Simulation summary

crystal & symmetry & functional & result \\
\hline
InGa2Cl7 & Pna21 & r2SCAN+rVV10 & effective mass of electrons 2.90 m0 \\
Fe5Ni4Cu & P-1 & r2SCAN & (ρλ)_max (worst transport axis) 11.7 ×10⁻¹⁶ Ω m²; spin polarization of the current 86 % \\
C8H12O2 & P-1 & r2SCAN+rVV10 shifted to the HSE06 gap & refractive index n (λ → ∞) 1.60; high-frequency dielectric constant 2.56; n at 589 nm 1.61; optical birefringence (λ → ∞) 0.071; optical birefringence at 589 nm 0.075; V-number 70 \\
tetragonal Pt$_5$ZrSc$_4$ & P4/mmm & r2SCAN & avg. Bader charge (Sc) 1.68 e; avg. Bader charge (Zr) 1.73 e; avg. Bader charge (Pt) -1.69 e \\
monoclinic PuAgKS$_3$ & P2$_1$/m & r2SCAN+rVV10 & local magnetic moment on Ag 0.00 μB \\
orthorhombic Ru$_2$NiNb$_3$ & Cmmm & r2SCAN & avg. Bader charge (Nb) 1.05 e; avg. Bader charge (Ni) -0.90 e; avg. Bader charge (Ru) -1.13 e \\
tetragonal PtNi$_4$La$_2$Sb$_3$ & P-4m2 & r2SCAN & EFG V$_{zz}$ (La) 0.82 ×10²¹ V/m²; quadrupole asymmetry parameter for lanthanum 0.20; absolute value of eQV_zz/h at the lanthanum nucleus 4.10 MHz; highest-frequency La NQR line 0.875 MHz \\
monoclinic IrHCl6 & C2/m & r2SCAN+rVV10 & avg. Bader charge (Ir) 1.35 e; avg. Bader charge (H) 0.42 e; avg. Bader charge (Cl) -0.30 e \\